First-principles data

## Br6FeNaRb2 (Fm-3m, No. 225)
M06-SX results
remark: not the ground state
net moment: 0.50 μB per atom

## GeSi3Te4Ti2Zr2 (C2, No. 5)
DFT (PBEsol) results
density: 6.606 g/cm³
mean distance to the nearest neighbour: 2.701 Å
lattice constant a: 7.309 Å
lattice constant b: 17.80 Å
lattice constant c: 7.309 Å
β of the conventional cell: 90.00 °

## C11H7AuIN (P-1, No. 2), at 8 GPa
r2SCAN+D3(BJ) results
theoretical smallest direct gap: 2.167 eV

## BiLi6O8Ta (Fmm2, No. 42)
PET-OMat-S+D3(BJ) (machine-learned potential) results
volume: 9.7 Å³ per atom

## Co2Pd6Ni (Fmmm), +0.75% biaxial strain in the (001) plane
DFT (r2SCAN) results
net moment: 0.77 μB per atom

## Fe2Sb3 (R-3c, No. 167), +1.5% biaxial strain in the (0001) plane
hybrid DFT (HSE06) results
remark: doubtful
volume: 22.6 Å³ per atom

## ilmenite lithium metaniobate, +1.5% uniaxial strain along [1-100]
AM05 results
theoretical smallest direct gap: 3.930 eV
experiment: unstrained LiNbO3 (R3c): smallest direct gap = 3.9 eV (single crystal, 298 K, direct transition)

## Cd2MgO5Zn2 (P1, No. 1), -1% biaxial strain in the (001) plane
hybrid DFT (HSE06) results
theoretical smallest direct gap: 1.950 eV

## Ca4PtAg (C2/c), +2.4% biaxial strain in the (001) plane
PET-OMat-S (machine-learned potential) results
energy relative to the unstrained cell: 5.573 meV/atom
mean in-plane stress, positive in tension: 1.184 GPa

## MoNi8 (I4/mmm, No. 139)
vdW-DF3-opt1 results
theoretical band gap: 0.00 eV

## cubic silver tantalate
DFT (LDA) results
mean electron mass: 0.32 electron masses

## chromium diarsenide (CrAs2) (P-6m2, No. 187)
vdW-DF3-opt1 results
lowest optical phonon at the zone centre (negative if imaginary): 164.6 cm⁻¹

## HfIn5Pt (P4/mmm, No. 123)
hybrid DFT (HSE06) results
theoretical band gap: 0.00 eV

## Ca2MnBr6 (R-3)
r2SCAN+rVV10 results
energy of formation: -2.14 eV per atom

## Co6FeGe (P-6m2, No. 187)
PBEsol+SOC results
density of states within about 0.2 eV of the Fermi level: 1.158 states/eV per atom
largest spin moment on one atom: 2.396 μB
largest orbital moment on one atom, in size: 0.060 μB

## CoCu2Sn4 (C2/m)
PET-OMat-S (machine-learned potential) results
energy of formation: -0.04 eV per atom